Compound & Symmetry & Theory & Remark & Result \\
\hline
Zr$_5$Cu$_2$Al & I4/mmm, no. 139 & DFT-PBEsol & - & lowest ω$_{opt}$(Γ) (< 0 if imaginary) 88.56 1/cm \\
Mg$_5$Ni & P4/mmm, no. 123 & EAM (force field) & doubtful: it relaxed to a cell whose proportions differ from the given one's by over 8% & lowest ω$_{opt}$(Γ) (< 0 if imaginary) 78.94 1/cm \\
YInSe$_3$ & R3c, no. 161 & PET-MAD-S 1.6+D3(BJ) (machine-learned potential) & - & lowest ω$_{opt}$(Γ) (< 0 if imaginary) 56.71 1/cm \\
RbBa$_2$TaO$_5$ & Immm, no. 71 & DFT-PBEsol & - & lowest ω$_{opt}$(Γ) (< 0 if imaginary) 52.84 1/cm; relative permittivity ε$_r$ (electronic contribution, averaged over directions) 4.229; direction-averaged n(0) 2.057 \\
AgBi$_2$F$_8$ & C2/m, no. 12 & DFT-r2SCAN & - & lowest ω$_{opt}$(Γ) (< 0 if imaginary) 38.92 1/cm \\
ordered Zr$_{0.5}$Ti$_{0.5}$As & R3m, no. 160 & PET-OMat-S (machine-learned potential) & - & lowest ω$_{opt}$(Γ) (< 0 if imaginary) 166.9 1/cm \\
ordered Sn$_{0.5}$Ge$_{0.5}$Se$_2$ & P-42c, no. 112 & PET-OMAD-S (machine-learned potential) & - & lowest ω$_{opt}$(Γ) (< 0 if imaginary) 32.24 1/cm \\
La$_3$Ag$_2$Ga$_4$ & C2/m, no. 12 & PET-OMat-S (machine-learned potential) & - & lowest ω$_{opt}$(Γ) (< 0 if imaginary) 46.28 1/cm \\